DFT results

crystal	symmetry	system	method	result
SnCuF6	P-1	-4.5% strain applied along the [010] axis	MN15	largest spin moment on one atom 0.855 μB
TlNa2KBrCl3	Pm	biaxially strained by +1.5% in the (001) plane	CAM-B3LYP	calculated band gap 7.27 eV
Si3P4	P63/m	-	DFT-HSE06	calculated band gap 0.56 eV
ZnRh2Nb	P4/mmm	-	DFT-r2SCAN	energy of formation -0.49 eV/atom
Al2PdV	P4/mmm	-	vdW-DF2	resistivity times mean free path, ρλ (in the basal plane) 12.87 10⁻¹⁶ Ω m²; resistivity times mean free path, ρλ (along c) 10.47 10⁻¹⁶ Ω m²
ordered Na0.5K0.5Br	Fm-3m	-	DD-RSH-CAM	calculated band gap 6.28 eV
ordered Zr0.25Ti0.75S2	R-3m	under 3 GPa	DFT-PBEsol	lowest optical phonon at the zone centre (negative if imaginary) 64.53 cm⁻¹
ZrBa2Li2SeS4	C2/m	-	PET-OMat-S (machine-learned potential)	bulk modulus 40 GPa